First-principles data

According to HSE06, ZnAlON [P21/c] has a calculated least direct gap of 3.53 eV.

At the r²SCAN level, the (110) surface of LiPd4 [I4/m] shows a work function of 3.77 eV.

According to PBEsol, ZrIn [Cmcm] has an energy of formation of -0.30 eV per atom.

At the r²SCAN level, HgZn₂O₃ [Fdd2] shows a shear modulus of 24 GPa and a Young's modulus of 69 GPa.

At the r²SCAN level, a (101̄2)-oriented Ta₃C surface [P6₃/mmc] shows a work function of 4.12 eV.

At the r²SCAN+rVV10 level, Zn2SI2 [P-3m1] shows a volume of 28.9 Å³ per atom.

According to r²SCAN, Mn₅AlB₆ [Pmmm] has a largest atomic moment of 2.60 μB and a lead of parallel spins over the best other order of -36 meV per magnetic atom.

According to r²SCAN, ScTi₈N₁₁ [C2/m] has a volume of 10.5 Å³ per atom.

At the r²SCAN level, GeSi₇C₈ [F4̄3m] shows an energy of formation of -0.21 eV per atom.

At the r²SCAN level, a (102)-oriented PtCu surface [P4/mmm] shows a surface energy of 1.90 J/m².

At the r²SCAN+rVV10 level, Ag2Te [P1] shows a calculated band gap of 0.63 eV. Measurements on Ag2Te (P21/c) find a band gap of 0.06 eV.

At the r²SCAN level, a (110)-oriented double perovskite barium indium tantalate surface shows a surface energy of 1.44 J/m².

At the r²SCAN level, a (110)-oriented TiPd₂Be surface [Fm3̄m] shows a work function of 4.34 eV.

At the rev-vdW-DF2 level, Ge3As2Te6 [R3m] shows a net moment of 0.00 μB per atom.

At the r²SCAN level, a (0001)-oriented Ba₅W₄O₁₅ surface [R3̄m] shows an adsorption energy of whole H2 in r2SCAN of -0.06 eV.

At the PBE0 level, Y7AlGeSi7O28 [P1] shows a calculated band gap of 6.78 eV.